Q: What does r2SCAN+rVV10 on rev-vdW-DF2 geometries give for an ordered monolayer of the phosphonic acid C4H11O3P (R-PO(OH)2 → RPO3H* + ½ H2, R = butyl) on Ru(10-10) (clean surface) (remark: not checked against measurements; a small difference, which magnifies errors)?
A: The reaction energy per additional molecule as coverage goes from 3.49 to 4.36 nm⁻² (negative if favourable) is -3.0 eV.

Task: estimate the result of a collision-limit estimate on PBE0-D3(BJ) for the gas-phase reaction [Lu(OMe)3]2 → 2 Lu(OMe)3 (remark: not checked against measurements).
Answer: upper bound on log10(k∞/s⁻¹) at 200 °C -10.8, upper bound on log10(k∞/s⁻¹) at 300 °C -5.5 and upper bound on log10(k∞/s⁻¹) at 400 °C -1.8

Q: What does ωB97X-D3(BJ) give for the gas-phase reaction between AlF3 and GeH2 yielding the insertion product Al(GeH2F)F2 (remark: a species has a lower isomer)?
A: The Al–F distance in the product (broken bond) is 3.40 Å, the Mayer bond index for the cleaved Al-F bond in the product is 0.03, the length of the newly formed Al–Ge bond in the product is 2.45 Å, the MBO(Al–Ge) for the new bond in the product is 0.94, the length of the newly formed Ge–F bond in the product is 1.75 Å and the MBO(Ge–F) for the new bond in the product is 0.89.

Task: estimate the rev-vdW-DF2 result for the band of the Hf-O stretch of OH bonded to two Hf (one mode per cell) at the reacting site before the step O-MoF5* + H2O → O-MoF4(OH)* + HF (earlier: MoF6 binds at O-H and loses F as HF) on hydroxylated monoclinic HfO2(-111) with terminal and bridging OH densities of 2.3 and 2.3 nm⁻² respectively (1.3 nm² cell) (remark: not checked against measurements; other bonds also changed, which the equation doesn't show; less sure, as it couples to atoms that were held).
Answer: IR intensity per cell from the dynamic dipole normal to the surface 0.5 km/mol

Task: estimate the B3LYP-D4/C-PCM result for the TS of Zr–O bond cleavage by OH⁻ in water, for the Zr(OH)3–OZr(OH)3 cluster model of ZrO2 (3 further explicit waters, etchant at 1 mol/L, hydrolysis; at this point: Zr-O breaks).
Answer: absolute value of the imaginary frequency 72 cm^-1

Task: estimate the transition-state theory on r2SCAN+rVV10 result for the reaction Nb-O + H2S → Nb-SH + H-O of one molecule with one Nb-O bond in a-Nb2O5 (at one 1.83 Å bond picked for a low product, with the attacked Nb bonded to 5 O, and the leaving O to 2 Nb at an angle of 109° to the bond) (remark: not checked against measurements; a learned potential made the glass; may be several orders of magnitude too high; the search is unsure in glasses with a metal; the attacked bond doesn't fully break; no tunnelling or back reaction).
Answer: log10 of the rate constant in s⁻¹ from the pre-reaction complex at 25 °C 6.5 and log10 of the number of reactions per bond per second at 25 °C when equilibrated with the gas at 1 bar 0.8

Task: estimate the LC-ωPBE-D3(BJ)/SMD//B3LYP-D4 result for cleavage of the Si–O bond in Si(CH3)2(OH)-OSi(OH)3, a molecular model of low-k organosilicate glass, by aqueous H3PO4 + H3O⁺ (3 further explicit waters, etchant at 1 mol/L, its parts already together, associative path) (remark: this method missed its lab check).
Answer: reactant-complex free energy at 25 °C, referenced to the free reactants 19.8 kJ/mol, Gibbs energy of activation Δ‡G for TS1 measured from the isolated reactants (formation of the Si-O bond, 25 °C) 59.3 kJ/mol, ΔG(INT) vs. separated reactants (adduct, 25 °C) 48.3 kJ/mol, ΔG(separated reactants → TS2) for Si–O bond cleavage with 2 transfers of H at 25 °C 94.3 kJ/mol and product-complex free energy at 25 °C, referenced to the free reactants 16.0 kJ/mol

Task: estimate the r2SCAN molecular dynamics result for the recoil ejection of O from the surface of O-modified Al(110) (8.9 O nm⁻² added to the bare surface) (kick along the outward normal to the O atom, which has 2 O-Al bonds to the surface and is outermost, 0.90 nm² cell at 0 K) (remark: not checked against measurements).
Answer: outward kinetic energy of the emitted oxygen atom far from the surface, estimated for a recoil of 11 eV 0.11 eV and outward kinetic energy of the emitted oxygen atom far from the surface, estimated for a recoil of 12.41 eV 2.14 eV